Within transition-state theory on rev-vdW-DF2//r²SCAN+rVV10 (no better than guessing on published processes), the initial uptake of methoxo(methyl)bis(methylcyclopentadienyl)hafnium with no inhibitor on bare NiAl(110) vs. amorphous SiO2 (4.1 OH nm⁻²) (precursor partial pressure 10 Pa) (remark: this method missed its lab check on sticking probabilities; first steps on ideal surfaces, not a film's selectivity; one patch of a glass that a learned potential made; the reference surface relaxed to a lower form; the slab has a lower form; this approach missed its lab check on selectivity; uptake on NiAl(110) may be too high) is found to have a log₁₀ of the uptake selectivity ratio, NiAl(110) over SiO2, at 150 °C of -6.6, a log₁₀ of the uptake selectivity ratio, NiAl(110) over SiO2, at 250 °C of -5.9 and a log₁₀ of the uptake selectivity ratio, NiAl(110) over SiO2, at 350 °C of -4.9.